DFT results

| compound | symmetry | theory | result |
|---|---|---|---|
| La₂AgZn₂ | P4/mbm, #127 | r2SCAN meta-GGA | average Bader volume of La 25.6 Å3; average Bader volume of Ag 28.4 Å3; average Bader volume of Zn 21.2 Å3 |
| Hf₃Fe₂In | P4/mmm, #123 | r2SCAN meta-GGA | absorption cross section per unit volume of a small sphere in water from 400 to 700 nm 11 μm²/μm³; absorption cross section per unit volume of a small sphere in water from 700 to 1350 nm 5.4 μm²/μm³ |
| CaHfIrO₆ | P3̄1c, #163 | r2SCAN meta-GGA | occupation n_5d per Hf atom 1.7; mean energy of the filled hafnium 5d states measured from the valence band edge -3.79 eV; occupation n_5d per Ir atom 6.0; mean energy of the filled iridium 5d states measured from the valence band edge -5.04 eV; occupation n_2p per O atom 4.9; mean energy of the filled oxygen 2p states measured from the valence band edge -2.87 eV |
| Na₂U₂HfSe₆ | C2/m, #12 | r2SCAN+rVV10 | Vzz at the Na nucleus -0.21 ×10²¹ V/m²; (Vxx − Vyy)/Vzz at the Na site 0.08; Na quadrupolar coupling constant CQ (absolute value) 0.519 MHz; highest Na NQR frequency 0.260 MHz; Vzz at the Hf nucleus -5.21 ×10²¹ V/m²; (Vxx − Vyy)/Vzz at the Hf site 0.57 |
| Cs3IrF6 | C2/m | r2SCAN meta-GGA | DOS effective mass md* of the conduction band 7.7 mₑ; conduction band effective density of states Nc at room temperature 5.4e+20 per cm³; energy separation to the next conduction band 0.00 eV; m*_DOS,h 33 mₑ; valence-band effective DOS at room temperature 4.7e+21 per cm³; splitting of the top two valence bands 0.00 eV |
| Y₄MgMn₃O₁₂ | P1̄, #2 | r2SCAN+U | pressure coefficient of the band gap dE_g/dP -19.4 meV/GPa; calculated band-gap deformation potential dE_g/d ln V 3.46 eV; calculated change in the smallest direct energy gap per unit volumetric strain 2.74 eV; d(log moment)/d(log volume) 0.23; bulk modulus under hydrostatic loading 178 GPa |
| ZnCrAsO₆ | P4₂nm, #102 | r2SCAN+U | Curie temperature TC 69 K; T_MFA 87 K; paramagnetic Curie temperature θp 87 K; width of the magnon spectrum 69 meV; spin-wave stiffness constant D 186 meV Å²; exchange stiffness coefficient 0.87 pJ/m |
| BaAgCuF6 | C2 | r2SCAN+U | Vzz at the Ag nucleus 22.5 ×10²¹ V/m²; (Vxx − Vyy)/Vzz at the Ag site 0.53; Vzz at the Ba nucleus -6.20 ×10²¹ V/m²; (Vxx − Vyy)/Vzz at the Ba site 0.44; Ba quadrupolar coupling constant CQ (absolute value) 35.4 MHz; highest Ba NQR frequency 18.2 MHz |
| Ra₂TcF₈ | C2/m, #12 | r2SCAN meta-GGA | opposite-spin valence band edge below the VBM 1.50 eV; spin splitting between the conduction band edges 1.13 eV |
| K₂TlLaO₄ | P2/m, #10 | r2SCAN shifted to the HSE06 gap | calculated E_onset − Eg 0.35 eV; direct-transition absorption onset at α = 10 × 10⁴ cm⁻¹ 3.67 eV; 589 nm absorption coefficient due to k-conserving transitions 0.00 per μm; limiting efficiency of a 0.5-micrometre-thick solar cell based on the direct absorption spectrum 7.8 % |
| Zr2TiNi4As4 | Pm | r2SCAN meta-GGA | occupation n_4s per As atom 1.6; centre of gravity of the occupied As 4s states with respect to the Fermi energy -12.22 eV; occupation n_4p per As atom 3.8; centre of gravity of the occupied As 4p states with respect to the Fermi energy -4.43 eV |
| AcAgMo₂O₈ | P3̄m1, #164 | r2SCAN meta-GGA | occupation n_4d per Ag atom 9.9; mean energy of the filled silver 4d states measured from the valence band edge -1.02 eV; occupation n_6d per Ac atom 1.0; mean energy of the filled actinium 6d states measured from the valence band edge -3.35 eV; occupation n_5f per Ac atom 0.4; mean energy of the filled actinium 5f states measured from the valence band edge -2.56 eV |
| Ca₂PdNbO₆ | P2₁/m, #11 | r2SCAN meta-GGA | bulk/shear modulus ratio 2.18; P-wave velocity VP 7.02 km s⁻¹; transverse sound velocity 3.74 km s⁻¹; mean sound speed 4.18 km s⁻¹; Debye temperature TD 542 K; κL,min 1.5 W/(m·K) |
| CoInNbS₃ | P2₁/m, #11 | r2SCAN meta-GGA | average Bader volume of Co 11.3 Å3; average Bader volume of In 27.1 Å3; average Bader volume of Nb 12.4 Å3; average Bader volume of S 23.9 Å3 |
| Nb₂VSi₆ | C222, #21 | r2SCAN meta-GGA | plasma frequency 3.16 eV; RMS Fermi velocity 3.68 ×10⁵ m/s; product of electrical resistivity ρ and carrier mean free path λ 19.9 ×10⁻¹⁶ Ω m²; minimum plasma frequency 2.75 eV; maximum Drude plasma frequency 3.75 eV; ρλ product along the best axis 19.1 ×10⁻¹⁶ Ω m² |
| Y₂Zn₂Se | R3̄m, #166 | r2SCAN meta-GGA | bulk modulus B 76 GPa |